[HSE06 on r²SCAN geometries] underdense amorphous InGaZnO₄ of density 5.53 g/cm³, O atom (bonded to 2 In, 1 Ga and 1 Zn; 3.69 Å from the defect) at an O vacancy (charge +2; the missing O was bonded to 1 In, 1 Ga and 2 Zn; nearest metals Ga at 2.4 Å, In at 2.5 Å, Zn at 2.5 Å, Zn at 2.8 Å and Ga at 3.2 Å) (remark: such values missed their lab check; a learned potential made the glass): quadrupole coupling C_Q of ¹⁷O = -2.43 MHz